The reaction OH* + AcOH → OAc* + H2O (AcOH = acetic acid) on a-MoO3 surface (4.1 OH nm⁻²) representing the native oxide of molybdenum (A = 1.46 nm² per cell) was studied in ωB97M-V//r2SCAN+rVV10 (remark: not checked against measurements; one patch of a glass that a learned potential made), where its reaction energy with the products still adsorbed, referenced to the separated reactants equals -0.53 eV, its reaction energy from the separated reactants to the separated products equals -0.03 eV and its product desorption energy equals 0.50 eV. The etch step (*O)2SiF2 + PF3(g) → (*O)SiF3 + *OPF2 (PF3 breaking the Si-O back bond; once the site has reacted with 1 HF) on hydroxylated (101) face of α-cristobalite (SiO2) bearing 4.9 Q³ silanols per nm² (simulation cell of 1.63 nm²) was studied in RPBE//r2SCAN+rVV10 (remark: not checked against measurements), where its adsorption energy of the pre-reaction complex (negative if exothermic) equals 0.13 eV, its ΔE (separated reactants → product) equals 1.40 eV and its reaction energy ΔE at the best site identified (product minus isolated reactants) equals 0.98 eV. Within RPBE, Zr_Al at the Σ5 (210)[001] STGB of CsCl-type NiAl (0.73 nm² per solute atom) (remark: not checked against measurements) is found to have an energy of the solute at its most stable segregation site minus that on a substitutional site in bulk NiAl of -1.25 eV. Within binary-encounter-Bethe (BEB) theory on Hartree-Fock orbitals with an ωB97M-V threshold, gaseous AlMe3(C2H4) (name: (ethylene)trimethylaluminium) (remark: not checked against measurements) is found to have a maximum total ionisation cross section by electron impact of 17.7 Å² and an electron energy E_max at peak ionization cross section of 69 eV. An O atom (neighbours In at 2.16 Å (which has 6 O), In at 2.16 Å (6 O), In at 2.22 Å (5 O), In at 2.32 Å (4 O); 3.7 Å from the defect) at an O vacancy (charge 0; the missing O was bonded to 4 In; nearest metals In at 1.7 Å, In at 2.1 Å, In at 2.5 Å, In at 2.6 Å and Ga at 3.8 Å) in amorphous In-Ga oxide (In:Ga = 1:1) was studied in r2SCAN meta-GGA (remark: not checked against measurements; a learned potential made the glass; includes a lasting rearrangement of the glass; with the core hole its sign may differ), where its O 1s binding energy shift in the initial-state approximation, relative to the O mean in the pristine film equals 0.16 eV and its initial-state contribution to the O 1s binding energy shift, referenced to the same atom with no defect present equals 0.41 eV. Within ωB97M-V/SMD//B3LYP-D4 with no outer waters, the reaction of [Zn(C3H4N2)(H2O)5]²⁺ with C3H4N2 in water to give [Zn(C3H4N2)2(H2O)4]²⁺ and H2O (ligand, in any protonation state: imidazole) (remark: this method missed its lab check; the method's mean absolute error on like measurements is 8.1 log units) is found to have a base-10 logarithm of the binding constant K at 25 °C of 3.0 and a ΔrG⦵(25 °C) of -17.0 kJ mol⁻¹. Within optB88-vdW//rev-vdW-DF2, CH3CH2OH* → CH2CH2OH* + H* on Mo(110) (remark: the same calculation in rev-vdW-DF2 missed its lab check) is found to have an activation energy from the adsorbed reactant of 0.71 eV and a transition-state energy referenced to the vapour-phase reactant of -0.25 eV. the gas-phase reaction SnMe3(OEt) → SnHMe3 + MeCHO was studied in PBE0-D3(BJ) (remark: not checked against measurements), where its one-step activation enthalpy at 298 K equals 193.3 kJ mol⁻¹ and its one-step activation entropy at 298 K and 1 bar equals -10 J/(mol K). Within LAK, Cd3 Y1 (Cmcm) (r2SCAN-relaxed structure, c < a < b) is found to have a Sharvin conductance per unit area through the (111) plane of 0.514 ×10¹⁵ S/m². As in place of N at the 180° domain wall on (10-10) in wurtzite AlN (the zigzag inversion boundary IDB*, charge 0, one defect per 185 Å² of wall) was studied in r2SCAN+rVV10 (remark: not checked against measurements), where its abs(ΔE) between the two domains equals 0.000 eV. Cl_i in a-In-Ga-Zn-O (In:Ga:Zn = 1:1:4) (charge -1, as a chloride ion, with Cl bonded to Zn at 2.39 Å, Zn at 2.46 Å, Zn at 2.66 Å) was studied in r2SCAN meta-GGA (remark: a learned potential made the glass), where its highest harmonic frequency from a partial Hessian of the defect atoms only equals 231 cm^-1 and its QTAIM charge of that Cl atom equals -0.67 e. The reaction O-H* + Ti(NMe2)4 → O-Ti(NMe2)3* + HNMe2 (Ti(NMe2)4 = tetrakis(dimethylamido)titanium) at a full inhibitor layer of bis(dimethylamino)dimethylsilane (bound by SiMe2(NMe2)2 + H* → SiC4H12N* + C2H7N; 2.0 per nm²), less one molecule per cell, on amorphous TiO2 with 4.1×10¹⁴ OH/cm² (A = 1.46 nm² per cell) was studied in rev-vdW-DF2//r2SCAN+rVV10 (remark: not checked against measurements; an unconfirmed saddle; one patch of a glass that a learned potential made), where its energy of the transition state with respect to the separated reactants equals -0.59 eV and its activation barrier from the adsorbed state equals 0.64 eV. A Zn atom (neighbours O at 1.90, 1.90 and 1.92 Å; H at 1.71 Å; nearest metal Ga at 3.12 Å; 1.71 Å from the defect) at interstitial H (charge 0; as H on metal; nearest metals Zn at 1.7 Å, Zn at 2.0 Å, Ga at 2.7 Å, Zn at 2.9 Å and In at 3.2 Å) in amorphous InGaZnO4 was studied in HSE06 on r2SCAN geometries (remark: a learned potential made the glass; this form is never the stable one in HSE06), where its s contribution to the local spin moment in the PAW sphere equals -0.008 electrons, its p spin population ρp inside the atom's PAW sphere equals 0.022 electrons and its d-orbital spin population in the atom's PAW sphere equals 0.060 electrons. substitutional Au on the W site in amorphous W4N (averaged over sites) was studied in PBEsol on r2SCAN geometries (remark: not checked against measurements; a learned potential made the glass; only 2 sites gave a value; sites were chosen for an easy hop of the host's atom), where its binding energy to a neighboring W vacancy (positive = attractive) equals 0.45 eV, its migration barrier into a neighboring W vacancy equals 0.48 eV and its vacancy-hop activation energy relative to W self-diffusion (migration barrier difference minus binding energy) equals -0.81 eV. Within optB88-vdW//r2SCAN+rVV10, the reaction HfCpCl3 → Hf(C5H5)Cl2* + Cl* (HfCpCl3 = trichloro(cyclopentadienyl)hafnium) at a full inhibitor layer of butanethiol (bound by BuSH → C4H9S* + ½ H2; 6.1 per nm²) on clean (111) surface of copper (A = 1.48 nm² per cell) (remark: not checked against measurements; a surface atom is drawn up, over an unknown barrier; from a constrained structure, not a true saddle; its electronic state is in doubt) is found to have an energy of the transition state with respect to the separated reactants of 2.97 eV, an activation barrier from the adsorbed state of 3.50 eV and an increase in TS energy caused by the inhibitor, relative to the uninhibited surface, each at its best site of 3.61 eV. Within LAK on r2SCAN geometries, an In atom (neighbours O at 2.10, 2.11, 2.12, 2.13 and 2.16 Å; H at 2.09 Å; nearest metal Zn at 3.10 Å; 2.09 Å from the defect) at interstitial H (charge 0; as H on metal; nearest metals Zn at 1.7 Å, In at 2.1 Å, Zn at 2.4 Å, Zn at 2.9 Å and In at 3.0 Å) in amorphous In-Zn oxide (In:Zn = 1:1) (remark: a learned potential made the glass; the structure isn't a minimum in HSE06; the isotropic part lacks core polarization; this form is never the stable one in HSE06) is found to have an isotropic hyperfine interaction with the indium-115 nucleus of -182 MHz, a smallest-magnitude eigenvalue of the In-115 hyperfine matrix of -158 MHz, an A_mid(¹¹⁵In) (hyperfine principal value of intermediate magnitude) of -194 MHz and a principal value of A(¹¹⁵In) with the largest magnitude of -195 MHz. The reaction H2O(g) + CH3* → OH* + CH4(g) (exchange with a surface group; the molecule's H atom bonds to the surface group's C atom, and the rest of the molecule stays on the surface) at a surface Ga atom on otherwise clean GaN(11-20) (adsorbate on an adjacent N: H, cell area: 1.14 nm²) was studied in r2SCAN+rVV10 (remark: its k-points omit Γ, so the gap may be too wide), where its position of the slab's highest filled level on the vacuum scale prior to the reaction step equals -5.65 eV, its position of the initial slab's lowest empty electronic state relative to E_vac equals -3.04 eV, its slab HOMO energy vs. vacuum after reaction (any gas-phase product removed) equals -5.87 eV and its lowest unoccupied eigenvalue of the final-state slab (E_vac = 0, any gas-phase product removed) equals -3.60 eV. the gas-phase dissociative ionization e⁻ + InH(OtBu) → InH⁺ + OtBu + 2 e⁻ was studied in B2GP-PLYP-D3(BJ)//ωB97X-D3(BJ) (remark: not checked against measurements), where its thermochemical threshold Eth(0 K) equals 9.95 eV. Within ωB97M-V//ωB97X-D3(BJ), gaseous LaCl(OMe) (name: chloro(methoxo)lanthanum) (remark: not checked against measurements) is found to have an ionization energy (adiabatic) of 5.23 eV. Within ωB97X-D3(BJ), gaseous AlMe(OMe)2⁺ (doublet, cation of: dimethoxo(methyl)aluminium) is found to have a Hirshfeld partial charge on aluminum of 0.78 e, a Hirshfeld charge on the CH₃ ligand of -0.04 e, a q_min (Hirshfeld, one OMe ligand) of -0.14 e, a maximum Hirshfeld charge among the OMe ligands of 0.40 e, a net Hirshfeld spin population at the Al site of 0.02 and a Hirshfeld spin population of the methyl group of 0.00. interstitial H in a stack of amorphous HfO2 between Pt(111) electrodes (3.0 Å inside the electrode from interface 1, 9.9×10¹³ per cm²) was studied in DFT (PBEsol) (remark: one site in one model), where its charge state of the H atom by Bader charge partitioning equals -0.01 e. Within r2SCAN-D4//ωB97X-D3(BJ), the gas-phase ion-pair formation e⁻ + GeH3(SMe) → GeH3⁺ + SMe⁻ + e⁻ (remark: not checked against measurements) is found to have a thermochemical threshold Eth(0 K) of 9.47 eV. Within r2SCAN with half a core hole, an O atom (neighbours In at 2.08 Å (which has 5 O), In at 2.13 Å (5 O), In at 2.38 Å (6 O), In at 2.64 Å (6 O); 3.89 Å from the defect) at an O vacancy (charge 0; the missing O was bonded to 4 In; nearest metals In at 1.8 Å, In at 2.2 Å, In at 2.9 Å, In at 3.0 Å and In at 3.1 Å) in amorphous-phase In2O3 (remark: such values missed their lab check; a learned potential made the glass; it may ionize in a larger cell; includes a lasting rearrangement of the glass) is found to have an O K-edge absorption onset shift relative to the same atom without the defect of 0.20 eV and a centre-of-gravity shift of the O K-edge absorption spectrum with respect to the same atom in the defect-free cell of -0.06 eV. the gas-phase DEA reaction PCl2(NCO) + e⁻ → PCl(NCO) + Cl⁻ was studied in r2SCAN-D4//ωB97X-D3(BJ) (remark: not checked against measurements), where its thermochemical threshold Eth(0 K) equals -0.33 eV. the intermediate in the aqueous cleavage of the Si-N bond of Si(OH)3-N(CH3)2 (a cluster model of SiCN) by F⁻ (3 further explicit waters, etchant at 1 mol/L, associative path; at this point: adduct) was studied in B3LYP-D4/C-PCM, where its r(Si–N_leaving) equals 2.071 Å, its new Si–F bond length equals 1.740 Å and its bond angle between the newly attached and departing groups equals 171 °. Within r2SCAN-D4//ωB97X-D3(BJ), the gas-phase dissociative electron attachment e⁻ + Sn(O)H → SnH⁻ + O (remark: not checked against measurements) is found to have a thermochemical threshold Eth(0 K) of 2.53 eV. Within r2SCAN+rVV10, Hf0.5Zr0.5O2 with the monoclinic P21/c structure, Sc acceptors on 6.25% of the cation sublattice, O-site vacancies (1.56%) providing charge compensation (epitaxially strained to the (001) plane of the polar phase at +2% biaxial strain, in its own lowest-energy orientation, single Hf15Zr15Sc2O63 SQS) is found to have an average dynamical charge of Sc, Born (transverse) of 3.89 e, an average dynamical charge of Hf, Born (transverse) of 5.14 e, an average dynamical charge of Zr, Born (transverse) of 5.23 e and an average dynamical charge of O, Born (transverse) of -2.59 e. B on the Si site at the (101) twin boundary in MnP-type NiSi (areal solute density 0.99 atoms/nm²) was studied in DFT (PBEsol) (remark: not checked against measurements; a lower structure may exist), where its ΔE_seg, most stable site, referenced to the like site in bulk NiSi (negative for binding) equals -0.19 eV. Within HSE06 hybrid DFT, interstitial W in alpha-AlF3 (R-3c) (remark: a lower state may be missing; spin-orbit coupling matters here, and is left out; less sure for a partly filled d or f shell; the host's gap may be too narrow; this method missed its lab check) is found to have a (4+/3+) CTL above the VBM of 1.91 eV, a (4+/3+) CTL below the CBM of 8.62 eV, a (3+/2+) CTL above the VBM of 4.12 eV, a (3+/2+) CTL below the CBM of 6.42 eV, a (2+/1+) CTL above the VBM of 6.74 eV and a (2+/1+) CTL below the CBM of 3.80 eV. Within r2SCAN + T-matrix and Boltzmann transport, an Er-for-In substitution in As1 In1 (neutral charge state, defect density 1×10²⁰ cm⁻³) (remark: this method missed its lab check; the host's gap nearly or wholly closes in this functional) is found to have a lattice thermal conductivity κL at 200 K of 19.3 W/m·K, a lattice thermal conductivity κL at 400 K of 10.6 W/m·K and a lattice thermal conductivity κL at 600 K of 7.20 W/m·K. two-layer SnS2 in parallel orientation (bottom layer AbC, top layer BcA) (stacking order: bottom → top, anions: uppercase) was studied in HSE06 on r2SCAN+rVV10 geometries (remark: not checked against measurements), where its calculated band gap Eg equals 2.2 eV. Within RPBE//rev-vdW-DF2, the reaction cyclo[CH(CH(CH3)2)CH2CH2CH(CH3)CH2CH2]* → cyclo[C(CH(CH3)2)CH2CH2CH(CH3)CH2CH2]* + H* on Ru(0001) is found to have a transition-state energy referenced to the vapour-phase reactant of 2.05 eV.